Relaxed structures from a DFT study of In on Ag's site at the 1/2⟨110⟩ edge dislocation in Ag (Fm-3m)

They can include metastable forms and reference structures, such as a clean host or a free molecule. Learned potentials proposed many of the starting structures, and made any amorphous part.

The defect in the perfect supercell (Ag287In), relaxed in PBEsol with the first 48 atoms held:
288
Lattice="22.9323 0 0 11.4661 21.0646 0 0 0 9.93" pbc="T T T"
Ag 5.733 7.022 0
Ag 8.6 7.022 0
Ag 11.466 7.022 0
Ag 14.333 7.022 0
Ag 10.033 2.341 0.828
Ag 18.633 9.362 0.828
Ag 21.499 9.362 0.828
Ag 24.366 9.362 0.828
Ag 21.499 16.384 0.828
Ag 8.6 4.681 1.655
Ag 11.466 4.681 1.655
Ag 20.066 11.703 1.655
Ag 22.932 11.703 1.655
Ag 10.033 0 2.483
Ag 7.166 7.022 2.483
Ag 10.033 7.022 2.483
Ag 12.899 7.022 2.483
Ag 21.499 14.043 2.483
Ag 17.199 9.362 3.31
Ag 20.066 9.362 3.31
Ag 22.932 9.362 3.31
Ag 25.799 9.362 3.31
Ag 10.033 4.681 4.138
Ag 21.499 11.703 4.138
Ag 5.733 7.022 4.965
Ag 8.6 7.022 4.965
Ag 11.466 7.022 4.965
Ag 14.333 7.022 4.965
Ag 10.033 2.341 5.793
Ag 18.633 9.362 5.793
Ag 21.499 9.362 5.793
Ag 24.366 9.362 5.793
Ag 21.499 16.384 5.793
Ag 8.6 4.681 6.62
Ag 11.466 4.681 6.62
Ag 20.066 11.703 6.62
Ag 22.932 11.703 6.62
Ag 10.033 0 7.448
Ag 7.166 7.022 7.448
Ag 10.033 7.022 7.448
Ag 12.899 7.022 7.448
Ag 21.499 14.043 7.448
Ag 17.199 9.362 8.275
Ag 20.066 9.362 8.275
Ag 22.932 9.362 8.275
Ag 25.799 9.362 8.275
Ag 10.033 4.681 9.103
Ag 21.499 11.703 9.103
Ag 0.014 0.022 0.001
Ag 2.876 0.003 0
Ag 5.737 0.001 0.001
Ag 8.601 0.001 0.001
Ag 11.464 0.001 0.002
Ag 14.326 0.002 0.003
Ag 17.188 0.005 0.002
Ag 20.05 0.024 0.001
Ag 17.198 7.023 0
Ag 25.8 7.023 0
Ag 8.599 14.034 0.007
Ag 11.469 14.034 0.006
Ag 14.335 14.041 0
Ag 20.066 14.043 -0.001
Ag 22.931 14.043 0
Ag 25.797 14.043 0.001
Ag 28.664 14.041 0.002
Ag 1.438 2.349 0.826
Ag 4.303 2.342 0.828
Ag 7.168 2.342 0.827
Ag 12.897 2.342 0.83
Ag 15.761 2.344 0.83
Ag 18.625 2.35 0.827
Ag 21.498 2.352 0.822
Ag 7.166 9.361 0.829
Ag 10.033 9.359 0.83
Ag 12.9 9.361 0.829
Ag 15.766 9.363 0.828
Ag 27.232 9.364 0.828
Ag 10.034 16.362 0.848
Ag 12.907 16.378 0.834
Ag 15.771 16.384 0.825
Ag 18.635 16.384 0.826
Ag 24.363 16.383 0.827
Ag 27.227 16.384 0.828
Ag 30.089 16.379 0.835
Ag 2.869 4.684 1.655
Ag 5.734 4.682 1.655
Ag 14.331 4.683 1.656
Ag 17.196 4.684 1.655
Ag 20.064 4.687 1.652
Ag 22.933 4.686 1.652
Ag 8.599 11.699 1.66
Ag 11.466 11.699 1.659
Ag 14.333 11.703 1.656
Ag 17.2 11.703 1.654
Ag 25.798 11.703 1.655
Ag 28.665 11.703 1.656
Ag 11.481 18.725 1.674
Ag 14.343 18.726 1.656
Ag 17.205 18.725 1.655
Ag 20.067 18.725 1.655
Ag 22.93 18.724 1.656
Ag 25.792 18.725 1.657
Ag 28.653 18.728 1.658
Ag 31.516 18.727 1.675
Ag 1.441 0.004 2.48
Ag 4.307 0.002 2.484
Ag 7.169 0.002 2.483
Ag 12.895 0.001 2.486
Ag 15.756 0.004 2.486
Ag 18.622 0.006 2.482
Ag 21.498 0.007 2.478
Ag 4.301 7.023 2.482
Ag 15.765 7.023 2.482
Ag 18.631 7.023 2.482
Ag 21.498 7.025 2.481
Ag 24.366 7.023 2.482
Ag 10.034 14.036 2.495
Ag 12.9 14.042 2.487
Ag 15.768 14.043 2.48
Ag 18.634 14.042 2.481
Ag 24.364 14.043 2.482
Ag 27.231 14.044 2.482
Ag 30.099 14.042 2.488
Ag 2.87 2.341 3.31
Ag 5.736 2.342 3.312
Ag 8.6 2.342 3.311
Ag 11.464 2.342 3.312
Ag 14.329 2.343 3.313
Ag 17.194 2.343 3.312
Ag 20.063 2.344 3.303
Ag 22.933 2.343 3.303
Ag 5.733 9.363 3.311
Ag 8.6 9.361 3.312
Ag 11.466 9.361 3.312
Ag 14.332 9.362 3.311
Ag 11.469 16.381 3.321
Ag 14.339 16.383 3.31
Ag 17.204 16.383 3.307
Ag 20.068 16.383 3.309
Ag 22.932 16.383 3.31
Ag 25.796 16.383 3.309
Ag 28.66 16.385 3.313
Ag 31.529 16.382 3.321
Ag 4.302 4.681 4.138
Ag 7.168 4.682 4.138
Ag 12.898 4.683 4.139
Ag 15.764 4.682 4.139
Ag 18.632 4.682 4.135
Ag 21.499 4.685 4.132
Ag 24.366 4.682 4.136
Ag 7.166 11.702 4.14
Ag 10.033 11.699 4.144
Ag 12.9 11.702 4.14
Ag 15.768 11.702 4.137
Ag 18.634 11.701 4.136
Ag 24.364 11.702 4.137
Ag 27.23 11.703 4.137
Ag 12.911 18.723 4.137
Ag 15.774 18.724 4.137
Ag 18.637 18.725 4.137
Ag 21.499 18.724 4.138
Ag 24.362 18.724 4.139
Ag 27.224 18.725 4.139
Ag 30.087 18.725 4.139
Ag 32.965 18.724 4.138
Ag 0.003 0.002 4.954
Ag 2.872 -0.001 4.963
Ag 5.736 0.001 4.967
Ag 8.6 0.001 4.966
Ag 11.464 0.001 4.967
Ag 14.328 0.001 4.969
Ag 17.193 0.001 4.965
Ag 20.063 0.003 4.954
Ag 17.2 7.022 4.965
Ag 20.066 7.023 4.963
Ag 22.932 7.023 4.963
Ag 25.799 7.021 4.965
Ag 8.599 14.041 4.973
Ag 11.469 14.04 4.973
Ag 14.338 14.041 4.964
Ag 17.203 14.041 4.962
Ag 20.068 14.042 4.964
Ag 22.932 14.043 4.965
Ag 25.796 14.042 4.964
Ag 28.662 14.043 4.965
Ag 1.433 2.342 5.788
Ag 4.301 2.34 5.793
Ag 7.168 2.342 5.794
Ag 12.898 2.342 5.795
Ag 15.765 2.341 5.795
Ag 18.632 2.342 5.789
Ag 21.498 2.348 5.781
Ag 7.166 9.361 5.793
Ag 10.034 9.359 5.795
Ag 12.9 9.361 5.794
Ag 15.767 9.361 5.793
Ag 27.231 9.361 5.793
Ag 10.034 16.377 5.797
Ag 12.91 16.378 5.793
Ag 15.776 16.381 5.789
Ag 18.637 16.383 5.79
Ag 24.363 16.383 5.793
Ag 27.225 16.382 5.791
Ag 30.091 16.38 5.796
Ag 2.867 4.681 6.619
Ag 5.734 4.681 6.62
Ag 14.332 4.682 6.621
Ag 17.199 4.681 6.619
Ag 20.066 4.685 6.616
Ag 22.933 4.685 6.616
Ag 8.599 11.697 6.623
Ag 11.468 11.697 6.624
Ag 14.336 11.7 6.62
Ag 17.201 11.701 6.619
Ag 25.798 11.702 6.62
Ag 28.663 11.7 6.62
Ag 11.482 18.723 6.601
Ag 14.345 18.721 6.618
Ag 17.206 18.724 6.619
Ag 20.068 18.725 6.62
Ag 22.931 18.724 6.621
Ag 25.793 18.723 6.621
Ag 28.655 18.723 6.62
Ag 31.518 18.723 6.601
Ag 1.442 0.005 7.441
Ag 4.305 0 7.447
Ag 7.169 0.001 7.449
Ag 12.897 0.001 7.45
Ag 18.625 0.006 7.442
Ag 21.499 0.022 7.428
Ag 4.3 7.021 7.447
Ag 15.766 7.021 7.447
Ag 18.632 7.023 7.446
Ag 21.499 7.024 7.445
Ag 24.366 7.023 7.446
Ag 12.907 14.034 7.449
Ag 15.771 14.041 7.446
Ag 18.635 14.042 7.446
Ag 24.364 14.042 7.448
Ag 27.229 14.042 7.448
Ag 15.761 0 7.45
Ag 10.034 14.032 7.454
Ag 30.094 14.035 7.45
Ag 2.868 2.343 8.274
Ag 5.735 2.341 8.275
Ag 8.601 2.341 8.275
Ag 11.466 2.341 8.276
Ag 14.332 2.341 8.278
Ag 17.197 2.343 8.276
Ag 20.063 2.35 8.27
Ag 22.933 2.351 8.269
Ag 5.732 9.361 8.276
Ag 8.599 9.359 8.277
Ag 11.467 9.359 8.277
Ag 14.334 9.361 8.276
Ag 11.482 16.361 8.274
Ag 14.344 16.379 8.274
Ag 17.206 16.382 8.273
Ag 20.068 16.383 8.274
Ag 22.931 16.383 8.275
Ag 25.795 16.383 8.275
Ag 28.656 16.381 8.275
Ag 31.518 16.361 8.274
Ag 4.301 4.681 9.103
Ag 7.167 4.681 9.102
Ag 12.899 4.681 9.103
Ag 15.765 4.682 9.103
Ag 18.631 4.686 9.1
Ag 21.499 4.689 9.099
Ag 24.367 4.686 9.101
Ag 7.165 11.698 9.105
Ag 10.033 11.695 9.107
Ag 12.901 11.698 9.105
Ag 15.767 11.702 9.103
Ag 18.633 11.702 9.102
Ag 24.365 11.703 9.103
Ag 27.231 11.703 9.103
Ag 12.928 18.724 9.102
Ag 15.778 18.724 9.102
Ag 18.637 18.725 9.103
Ag 21.499 18.724 9.103
Ag 24.361 18.724 9.102
Ag 27.22 18.725 9.104
Ag 30.07 18.725 9.104
In 32.965 18.725 9.103
Ag 20.065 7.025 9.929
Ag 22.933 7.026 9.929
Ag 17.2 14.043 9.928
